## Cs$_2$AgPbF$_6$ in Fm-3m, #225
DFT-r2SCAN results
a: 9.216 angstrom
ρ: 5.897 g/cm^3
mean nearest-neighbour distance: 2.492 angstrom

## SnSi$_4$ in C2/m, #12
DFT-r2SCAN results
a: 13.28 angstrom
lattice parameter b: 3.996 angstrom
c-axis length: 9.801 angstrom
ρ: 3.381 g/cm^3
mean nearest-neighbour distance: 2.395 angstrom
interaxial angle β in the conventional cell: 119.2 degrees

## TiMo$_3$ in Immm, #71
DFT-r2SCAN results
a: 3.159 angstrom
lattice parameter b: 4.421 angstrom
c-axis length: 8.945 angstrom
ρ: 8.926 g/cm^3
mean nearest-neighbour distance: 2.695 angstrom
avg. distance from Ti to its 14 NNs: 2.910 angstrom

## MnCo$_3$Ga$_4$ in P4/mmm, #123, +2% uniaxial strain along [001]
DFT-r2SCAN results
a: 2.854 angstrom
c-axis length: 11.93 angstrom
ρ: 8.729 g/cm^3
mean nearest-neighbour distance: 2.486 angstrom
min. Ga–1NN distance: 2.459 angstrom
d$_{max}$ from Ga to its first coordination shell: 2.854 angstrom

## WTiSi$_3$C$_5$ in P3m1, #156, -2.4% uniaxial strain along [11-20]
DFT-r2SCAN results
a: 3.130 angstrom
c-axis length: 13.51 angstrom
ρ: 5.539 g/cm^3

## AlBAs2 in P-4m2, +0.75% biaxial strain in the (001) plane
DFT-HSE06 results
a: 3.680 angstrom
c-axis length: 10.71 angstrom
ρ: 4.296 g/cm^3
mean nearest-neighbour distance: 2.248 angstrom
min. B–1NN distance: 2.164 angstrom
d$_{max}$ from B to its first coordination shell: 2.164 angstrom

## Sc$_2$ZrIn in P4/mmm, #123
DFT-r2SCAN results
a: 3.343 angstrom
c-axis length: 8.282 angstrom
ρ: 5.308 g/cm^3
mean nearest-neighbour distance: 3.122 angstrom

## K$_2$Na$_2$PbO$_4$ in C2/m, #12
DFT-HSE06 results
a: 12.49 angstrom
lattice parameter b: 3.540 angstrom
c-axis length: 8.696 angstrom
ρ: 4.316 g/cm^3
mean nearest-neighbour distance: 2.284 angstrom
interaxial angle β in the conventional cell: 127.7 degrees